DFT results

PBE+D3(BJ) predicts that PtSSe (space group C2/m, No. 12) (remark: doubtful) has a density of states within about 0.2 eV of the Fermi level of 0.139 states/eV per atom.